Co₄AgPd (space group P4/mmm, #123) | PET-OMat-S (machine-learned potential) | c44: 87.25 GPa | ν (Hill average): 0.310 | polycrystalline longitudinal sound velocity: 4.923 km/s | transverse elastic wave velocity in the polycrystal: 2.584 km/s | Debye temperature ΘD from the average sound velocity: 367.5 K
In₃Al₅As₃Sb₅ (space group R3m, #160) | PBEsol | c44: 23.85 GPa | ν (Hill average): 0.290 | Vickers hardness (empirical model): 3.939 GPa | polycrystalline longitudinal sound velocity: 4.309 km/s | transverse elastic wave velocity in the polycrystal: 2.344 km/s | Debye temperature ΘD from the average sound velocity: 254.3 K